Simulation summary

InGa7O12 (P-1), O vacancy, site 2i at 0.06 0.27 0.04 / r2SCAN with HSE06 band edges (remark: further charges may be stable) / full width at half maximum of the emission band at 300 K for hole capture at charge 0 0.62 eV